First-principles data

Task: estimate the DFT-r2SCAN result for Pd2Al3Sn in Pn-3m (remark: doubtful).
Answer: E_mix (ref. PdAl2 and PdSn2, both Fm-3m) 15.88 meV atom⁻¹